First-principles data

At the DFT (r2SCAN) level, orthorhombic calcium magnesium oxide (Ca3MgO4) (space group Cmmm, no. 65) (uniaxial strain ∥ [001]: +1.6%) shows a longest distance from Ca to its first shell of neighbours of 2.408 Å and a mean transverse strain of -0.362 %. At the DFT (r2SCAN) level, tetragonal rubidium cadmium fluoride (Rb2CdF4) (space group I4/mmm, no. 139) (+1.6% (001) biaxial strain, out-of-plane dimension fixed) shows a mean distance to the nearest neighbour of 2.369 Å, a shortest distance from Cd to its first shell of neighbours of 2.201 Å and a longest distance from Cd to its first shell of neighbours of 2.240 Å. At the PBE0 level, trigonal Mg3Cd3S5Se (space group P3m1, no. 156) shows a calculated band gap of 3.43 eV. According to r2SCAN+D4, rhombohedral SbAsP6 (space group R3, no. 146) has a volume of 21.5 Å³/atom. At the OFR2 level, rhombohedral gallium aluminum phosphide (Ga3Al4P7) (space group R3m, no. 160) (fixed Ga3Al4As7 cell) shows a calculated smallest direct gap of 1.439 eV. According to DFT-LDA, cubic ZrCuPdAl intermetallic (space group F-43m, no. 216) has a density of states within about 0.2 eV of the Fermi level of 0.390 states/eV per atom and a mean Fermi velocity of 4.461 10⁵ m/s. According to DFT (r2SCAN), tetragonal titanium nickel silicide (TiNiSi4) (space group P4/mmm, no. 123) (+1.6% (100) biaxial strain, out-of-plane dimension fixed) has a resistivity at 300 K of 17.4 μΩ cm. At the hybrid DFT (HSE06) level, tetragonal CdGa2 intermetallic (space group I41/amd, no. 141) shows a calculated band gap of 0.00 eV.